With DFT-PBEsol, we obtain for the Heusler MnRh2Ge(110) surface (Fm-3m) (6.4 Å film) a surface energy of 1.66 J/m2.
Calculations on the (10-10) surface of CoCuSn2 (P-3m1) (6.9 Å film) with DFT-PBE (remark: doubtful: it includes the strain energy of another functional's geometry) yield a surface energy of 1.02 J/m2.
With DFT-PBEsol, we obtain for the TiRuTe(110) surface (F-43m) (4.3 Å film) a surface energy of 1.45 J/m2.
Calculations on the (10-10) surface of wurtzite AlN (P63mc) (5.4 Å film) with DFT (LDA) (remark: doubtful: it includes the strain energy of another functional's geometry) yield a surface energy of 2.25 J/m2.